We ran rVV10 on a selenium-for-arsenic substitution (SeAs) in FrRb2Ag3As2 (space group R-3m) (1 in every 8 substituted) (remark: doubtful) and found that its substitutional energy is -0.32 eV.

We ran r2SCAN+rVV10 on Hf substituting for Fe (next to 4 Fe and 4 Si) in Fe3Si (space group Fm-3m) (1 in 24) and found that its substitutional energy is 0.70 eV.

When a nickel-for-cobalt substitution (NiCo) in NbIrCo4 (space group F-43m) (1 in every 16 substituted) is calculated with DFT (LDA) (remark: doubtful: it includes the strain energy of another functional's geometry), the substitutional energy is -0.12 eV.

We ran r2SCAN+rVV10 on Hf substituting for Ti in La3TiSb5 (space group P63/mcm) (1 in 4) and found that its substitutional energy is -0.25 eV.

When a rhenium-for-gallium substitution (ReGa) (site 2 of 2) in CaGa4O7 (space group C2/c) (1 in every 8 substituted) is calculated with SevenNet-0 (machine-learned potential), the substitutional energy is 4.41 eV.

When an antimony-for-niobium substitution (SbNb) in cubic Laves phase NbCo2 (1 in every 8 substituted) is calculated with DFT (r2SCAN) (remark: doubtful: the cells may be in different spin or electronic states, so their differences needn't come from the stated change), the substitutional energy is 0.61 eV.

We ran PET-OMat-S (machine-learned potential) on a silicon-for-palladium substitution (SiPd) (site 2 of 2) in TiAl3-type Pd3In (1 in every 24 substituted) and found that its substitutional energy is 0.28 eV.

When Ga substituting for Ge (3-fold site) in Co2Hf3Ge4 (space group C2/m) (1 in 16) is calculated with DFT (PBEsol) (remark: doubtful: the cells may be in different spin or electronic states, so their differences needn't come from the stated change), the substitutional energy is 0.22 eV.

We ran r2SCAN+rVV10 on a lead-for-germanium substitution (PbGe) in chalcopyrite zinc germanium diarsenide (space group I-42d) (1 in every 10 substituted) and found that its substitutional energy is 0.66 eV.

We ran DFT (PBEsol) on a germanium-for-magnesium substitution (Ge_Mg) (site 1 of 2) in magnesium orthovanadate (Mg3V2O8) (space group Cmce) (1 in every 6 substituted) and found that its substitutional energy is 4.18 eV.

We ran DFT (PBEsol) on Br substituting for O (site 1 of 4) in Sr3Sn2O7 (space group Cmcm) (1 in 28) and found that its substitutional energy is 4.34 eV.

We ran MACE-MPA-0 (machine-learned potential) on P substituting for Te in Rb4HfTe4 (space group I-42m) (1 in 16) and found that its substitutional energy is 1.95 eV.